Compound, Symmetry, System, Functional, Calculated bandgap [eV]
NiPdGe₂, P2₁/m, "(010)-oriented surface, 7.0 Å thin film", LDA, 0.00